First-principles data

CoAl(100) (Pm-3m)/MgO(100) (Fm-3m) stack by r2SCAN+rVV10 (remark: this method failed a lab check: work of separation) => ideal work of separation (W_sep) 1.55 J/m^2
Li(110) (Im-3m)/Sb2Te(0001) (P-3m1) stack, coincidence cell 2 by r2SCAN+rVV10 => shortest interatomic distance across the interface 2.66 Å, contact potential V_c -1.08 eV
Ag(111) (Fm-3m)/InAs(110) (F-43m) stack, coincidence cell 3 by r2SCAN+rVV10 => shortest interatomic distance across the interface 2.61 Å, interface dipole potential step ΔV -0.0506 eV
MnIr(112) (P4/mmm)/HgCdTe2(112) (P-4m2) [zincblende (110)] stack by r2SCAN+rVV10 => shortest interatomic distance across the interface 2.65 Å, interface dipole potential step ΔV 0.00817 eV
Im-3m Ra(100) on Fm-3m CdO(100) by r2SCAN+rVV10 (remark: this method failed a lab check: work of separation) => ideal work of separation (W_sep) 1.11 J/m^2
Ni2Si(101) (Pnma)/AlP(110) (F-43m) stack by r2SCAN+rVV10 => shortest interatomic distance across the interface 2.16 Å, interface dipole potential step ΔV 0.180 eV
F-43m GaN(100) on I4/mmm Ba2PbO4(001) by r2SCAN+rVV10 with HSE06 band edges => band offset VBM(film) − VBM(substrate) 1.40 eV, band offset CBM(film) − CBM(substrate) 1.99 eV
a-Sn0.8Ga0.2O1.9 on top of GaN by r²SCAN (remark: a learned potential made the glass) => insulator density 5.92 g/cm3, insulator's high-frequency relative permittivity ε_∞ 4.00